Ti2CuPd5 (I4/mmm), ε_biax = -3.6% in the (001) plane, all other strains zero by CHGNet 0.3.0 (machine-learned potential) -> minimum optical phonon frequency ω_min at the Γ point (imaginary modes negative) 51.04 cm-1
FeGe2 (I4/mcm), +2.4% biaxial strain in the (110) plane, other dimensions held by DFT (PBEsol) -> magnetization M 0.4 μB per atom
K2Be2PAs (P-6m2) by DFT (PBEsol) -> orientationally averaged effective hole mass (harmonic average) 0.358 mₑ, shear modulus (VRH average) 34.35 GPa, Hill Young's modulus E_H 82.18 GPa, elastic stiffness c11 131.1 GPa, elastic stiffness c12 30.09 GPa
Na2AgAsO4 (I-4) by DFT (PBEsol) -> orientationally averaged effective hole mass (harmonic average) 2.372 mₑ
LaRh2SiAs (I4mm) by BLYP -> E_form -0.9 eV/atom
RuCo2NiSi8 (P4/mmm), ε_biax = +3% in the (001) plane, all other strains zero by DFT (PBEsol) -> calculated energy band gap 0.0 eV
Cd2Hg2ZnSe5 (Cm), +0.75% biaxial strain in the (001) plane by PET-OMAD-S (machine-learned potential) -> energy relative to the unstrained structure 0.560 meV per atom, average in-plane normal stress (+ tensile, − compressive) 0.436 GPa
Cs2NbOF5 (I4mm) by DFT (r2SCAN) -> low-frequency dielectric constant 6